According to HISS + transition-state theory with r2SCAN prefactors, vacant O site in amorphous InGaZnO₄ (3 K/ps quench) (168-atom sample no. 4) (remark: a learned potential made the glass; not checked against measurements) has an activation energy of diffusion for the defect in the +2 charge state, 100–400 °C of 2.13 eV and a log10 of the diffusion pre-exponential factor D0 in cm²/s, charge state +2, 100 to 400 °C of -0.5.